surface-hydroxylated anatase TiO2(001) (4.7 OH_t/nm²), F atom (in F2HOTi; bonded to Ti; accepting an H bond from O; one of 2 alike) of the adsorbed product of the step O-TiF3* + H2O → O-TiF2(OH)* + HF (earlier: TiF4 binds at O-H and loses F as HF), surface coverage 0.78 nm⁻² by r²SCAN ΔSCF on r²SCAN+rVV10 geometries (remark: not checked against measurements; the real surface's full reconstruction is left out; the product may have lower forms) → EB(F 1s) − EB(F 1s, F bonded to Ti in TiF4 gas) -2.81 eV, initial-state term of ΔEB(F 1s) relative to F attached to Ti in TiF4 gas -1.20 eV, F 1s core-level shift minus its initial-state part, relative to F bonded to Ti in gas-phase TiF4 -1.61 eV
Si(100)-(2×1), with one F on each dimer atom, F atom (bonded to Si of the surface; one of 3 alike) of reacted ClF3 (split into Cl (on Si) and 3 × F (on Si)), coverage 0.85 per nm² by PBEsol ΔSCF on r²SCAN+rVV10 geometries (remark: not checked against measurements; other products may be lower) → core-level F 1s binding-energy shift relative to F bonded to Cl in gaseous ClF3, a mean over 3 such atoms -1.00 eV
hydroxyl-terminated hexagonal La2O3(0001) with a surface OH density of 10.0 nm⁻², F atom (in F5W; bonded to W, and to La of the surface) of the adsorbed product of the step O-H* + WF6 → O-WF5* + HF, surface coverage 0.83 nm⁻² by r²SCAN ΔSCF on r²SCAN+rVV10 geometries (remark: not checked against measurements; one of several forms of this termination; the surface is metastable, as it has a lower form; the product may have lower forms; a little less sure, as it converged slowly) → EB(F 1s) − EB(F 1s, F bonded to W in WF6 gas) -5.70 eV, F 1s core-level shift minus its initial-state part, relative to F bonded to W in gas-phase WF6 -1.33 eV
clean MgO(100) slab, F atom (bonded to C; F-C 1.31 Å; one of 2 alike) of intact adsorbed hexafluorobutadiene, surface coverage 0.71 nm⁻² by PBEsol ΔSCF on r²SCAN+rVV10 geometries (remark: not checked against measurements; at best metastable, as a reacted form is lower) → F 1s CLS relative to the F atom bonded to C in gas-phase C4F6, d(F–C) 1.31 Å -1.99 eV
pristine (010) facet of Pnma NiSi (smallest lattice constant b), F atom (in F2S; bonded to S; F-S 1.63 Å) of reacted SF4 (split into F2S (on Ni) and 2 × F (on Si)), surface coverage 0.89 nm⁻² by r²SCAN ΔSCF on r²SCAN+rVV10 geometries (remark: not checked against measurements; the thin slab distorts; the surface is metastable, as it has a lower form; other products may be lower) → ΔEB(F 1s) + Φ(adsorbate-free surface), relative to the average over 4 F bonded to S in gaseous SF4 -4.36 eV, initial-state part of the F 1s shift (relative to F bonded to S in gaseous SF4, a mean over 4 such atoms, after adding the adsorbate-free surface's work function) -0.88 eV, final-state (screening) part of the F 1s shift (relative to F bonded to S in gaseous SF4, a mean over 4 such atoms, after adding the adsorbate-free surface's work function) -3.48 eV
bare monoclinic-phase HfO2 (-111) substrate, F atom (bonded to N; one of 3 alike) of intact adsorbed NF3, surface coverage 0.76 nm⁻² by HSE06 ΔSCF on r²SCAN+rVV10 geometries (remark: not checked against measurements; at best metastable, as a reacted form is lower; less sure, as electrons probably drifted into a level that the hole pulls down) → EB(F 1s) − EB(F 1s, F bonded to N in NF3 gas) -0.78 eV
bare AlN(10-10), F atom (bonded to C; F-C 1.36 Å; one of 3 alike) of intact adsorbed hexafluorobutadiene, coverage 1.08 per nm² by HSE06 ΔSCF on r²SCAN+rVV10 geometries (remark: not checked against measurements; at best metastable, as a reacted form is lower) → core-level F 1s binding-energy shift relative to F bonded to C in gaseous C4F6, a mean over 3 such atoms -2.95 eV
clean NiAl(110) slab, F atom (in C4F4; bonded to C; F-C 1.31 Å; one of 2 alike) of reacted hexafluorobutadiene (split into 2 × F (on Al) and C4F4 (on Al and Ni)), surface coverage 1.08 nm⁻² by r²SCAN ΔSCF on r²SCAN+rVV10 geometries (remark: not checked against measurements; other products may be lower) → ΔEB(F 1s) + Φ(adsorbate-free surface), relative to gaseous C4F6 F bonded to C at 1.31 Å -2.52 eV, initial-state part of the F 1s shift (relative to F bonded to C in gaseous C4F6, F-C 1.31 Å, after adding the adsorbate-free surface's work function) -0.15 eV, final-state (screening) part of the F 1s shift (relative to F bonded to C in gaseous C4F6, F-C 1.31 Å, after adding the adsorbate-free surface's work function) -2.37 eV
bare monoclinic ZrO2(-111), F atom (bonded to C, and to Zr of the surface) of intact adsorbed CHF3, coverage 0.75 per nm² by HSE06 ΔSCF on r²SCAN+rVV10 geometries (remark: not checked against measurements) → EB(F 1s) − EB(F 1s, F bonded to C in CHF3 gas) -0.81 eV
cubic Sc2O3 (Ia-3), F on O's site next to a vacancy of O, charge -1, atom: F with 4 Sc at 2.14 to 2.55 Å and 4 O at 2.67 to 2.76 Å, part of the defect by r²SCAN ΔSCF (remark: such values missed their lab check, which had only other elements) → F 1s core-level binding energy shift relative to substitutional F on the O site in charge state +1 -0.84 eV, F 1s BE shift due to initial-state effects, relative to the F-on-O defect at q = +1 -0.71 eV, core-hole screening contribution to the F 1s binding-energy shift with respect to substitutional F_O with charge +1 -0.13 eV
bare CoSi2(111) slab whose topmost trilayer is Si–Co–Si, F atom (bonded to C; one of 6 alike) of intact adsorbed hexafluoroacetylacetone (enol), surface coverage 0.91 nm⁻² by RPBE ΔSCF on r²SCAN+rVV10 geometries (remark: not checked against measurements) → core-level F 1s binding-energy shift (relative to F bonded to C in gaseous Hhfac, a mean over 6 such atoms, after adding the adsorbate-free surface's work function) -2.14 eV
bare Ge(100), with buckled dimers (p(2×2)), F atom (bonded to W; one of 5 alike) of intact adsorbed WF6, coverage 0.78 per nm² by HSE06 ΔSCF on r²SCAN+rVV10 geometries (remark: not checked against measurements; partly dissociated, with a bond stretched by over 18%; less sure, as electrons probably drifted into a level that the hole pulls down) → EB(F 1s) − EB(F 1s, F bonded to W in WF6 gas) -3.60 eV
surface-hydroxylated (0001) α-Al2O3 (areal density of bridging OH = 15.3 nm⁻²), F atom (bonded to Br; accepting 2 H bonds from O; one of 3 alike) of intact adsorbed BrF3, surface coverage 0.73 nm⁻² by PBEsol ΔSCF on r²SCAN+rVV10 geometries (remark: not checked against measurements; less sure, as electrons probably drifted into a level that the hole pulls down) → core-level F 1s binding-energy shift relative to F bonded to Br in gaseous BrF3, a mean over 3 such atoms -3.42 eV
TiN(111) covered by 2/3 ML O + 1/3 ML OH, both on the N sites that continue the bulk lattice, F atom (in CHF2; bonded to C; accepting an H bond from O; one of 2 alike) of reacted CF2 (turned into CHF2 (with H from the slab, on O)), surface coverage 1.08 nm⁻² by RPBE ΔSCF on r²SCAN+rVV10 geometries (remark: not checked against measurements; an idealized termination; other products may be lower; the hole is probably overscreened in this small cell) → ΔBE(F 1s) vs. F bonded to C in CF2(g) (adsorbate-free surface work function Φ added) -4.16 eV
α-SnO (P4/nmm), F on O's site next to interstitial H, charge +2, atom: F with 4 Sn at 2.26 to 2.48 Å and 4 O at 2.51 to 2.72 Å, part of the defect by r²SCAN ΔSCF (remark: such values missed their lab check, which had only other elements) → F 1s core-level binding energy shift relative to substitutional F on the O site in charge state +1 -0.10 eV, F 1s BE shift due to initial-state effects, relative to the F-on-O defect at q = +1 -0.10 eV, core-hole screening contribution to the F 1s binding-energy shift with respect to substitutional F_O with charge +1 0.00 eV
bare (110)-oriented tantalum surface, F atom (bonded to 3 Ta of the surface) of reacted HF (split into F (on Ta) and H (on Ta)), surface coverage 0.81 nm⁻² by RPBE ΔSCF on r²SCAN+rVV10 geometries (remark: not checked against measurements; other products may be lower) → ΔBE(F 1s) vs. F bonded to H in HF(g) (adsorbate-free surface work function Φ added) -4.37 eV
HZO (Pc, #7), La–F complex (La(Hf)–F(O)), polar orthorhombic phase, Hf and Zr in alternate (001) planes, charge 0, on the O site with 2 Hf at 2.04 to 2.13 Å and 1 Zr at 2.17 Å, atom: F with 1 Hf at 2.10 Å, 1 Zr at 2.26 Å, 1 La at 2.44 Å and 3 O at 2.57 to 2.71 Å, part of the defect by PBEsol ΔSCF on r²SCAN geometries (remark: such values missed their lab check, which had only other elements) → F 1s core-level binding energy shift relative to substitutional F on the O site in charge state +1 -0.17 eV
wurtzite beryllium oxide (P63mc, #186), F on the O site, charge -1, atom: F with 3 Be at 1.49 to 1.77 Å, part of the defect by PBEsol ΔSCF on r²SCAN geometries (remark: such values missed their lab check, which had only other elements) → F 1s core-level binding energy shift relative to substitutional F on the O site in charge state +1 -3.22 eV
Si0.5Ge0.5(100), with OH on each dimer's Si and H on its Ge, on alternate sides of the row, F atom (bonded to Si of the surface; F-surface Si 1.63 Å) of reacted SF6 (split into F4S (with no bond to the surface) and 2 × F (on Si)), coverage 0.82 per nm² by r²SCAN ΔSCF on r²SCAN+rVV10 geometries (remark: not checked against measurements; one random arrangement of the alloy; other products may be lower) → EB(F 1s) − EB(F 1s, F bonded to S in SF6 gas) -4.68 eV, initial-state term of ΔEB(F 1s) relative to F attached to S in SF6 gas -2.15 eV, F 1s core-level shift minus its initial-state part, relative to F bonded to S in gas-phase SF6 -2.53 eV
bare β-Ga2O3(010), F atom (bonded to C; F-C 1.32 Å; one of 3 alike) of intact adsorbed hexafluoroacetylacetone (enol), coverage 0.73 per nm² by PBEsol ΔSCF on r²SCAN+rVV10 geometries (remark: not checked against measurements; the surface is metastable, as it has a lower form; at best metastable, as a reacted form is lower; a bond of the surface opens) → F 1s binding energy shift with respect to F bonded to C in Hhfac vapor, average of 3 like atoms -0.12 eV
4H-silicon carbide (P63mc, #186), F–Mg complex (F(i)–Mg(Si)), 4H polytype, charge -1, on the Si site with 4 C at 1.88 to 1.89 Å, atom: F with 1 C at 1.44 Å and 1 Mg at 1.77 Å, part of the defect by PBEsol ΔSCF on r²SCAN geometries (remark: such values missed their lab check, which had only other elements) → F 1s core-level binding energy shift relative to substitutional F on the C site in charge state +1 -1.22 eV
hexagonal gallium nitride, F–Be complex (F(N)–Be(Ga)), charge -1, atom: F with 1 Be at 1.63 Å and 1 Ga at 1.97 Å, part of the defect by r²SCAN ΔSCF (remark: such values missed their lab check, which had only other elements) → F 1s core-level binding energy shift relative to substitutional F on the N site in charge state +2 -2.53 eV, F 1s BE shift due to initial-state effects, relative to the F-on-N defect at q = +2 -2.94 eV, core-hole screening contribution to the F 1s binding-energy shift with respect to substitutional F_N with charge +2 0.41 eV
hydroxylated SnO2(110) surface of rutile carrying 4.7 terminal plus 4.7 bridging OH per nm², F atom (in F5W; bonded to W) of the adsorbed product of the step O-H* + WF6 → O-WF5* + HF, surface coverage 0.78 nm⁻² by PBEsol ΔSCF on r²SCAN+rVV10 geometries (remark: not checked against measurements; the product may have lower forms; less sure, as electrons probably drifted into a level that the hole pulls down) → EB(F 1s) − EB(F 1s, F bonded to W in WF6 gas) -3.18 eV
bare cubic TaN(100), distorted, F atom (bonded to C; one of 3 alike) of intact adsorbed CF3COOH, coverage 0.65 per nm² by PBEsol ΔSCF on r²SCAN+rVV10 geometries (remark: not checked against measurements; the thin slab distorts; the surface is metastable, as it has a lower form; the slab is probably too thin, so it may be 0.4 eV off) → ΔBE(F 1s) vs. F bonded to C in CF3COOH(g) (adsorbate-free surface work function Φ added) -3.10 eV